Simulation summary

formula & system & functional & remark & quadrupole coupling C_Q of ⁶⁷Zn [MHz] \\
\hline
a-GaZnO (Ga:Zn = 1:5) & Zn atom (bonded to 4 O at 1.94 to 2.07 Å) (the higher in coupling of 2 such), quenched structure 4, no defects & LAK on r2SCAN geometries & such values missed their lab check; a learned potential made the glass & 23.9 \\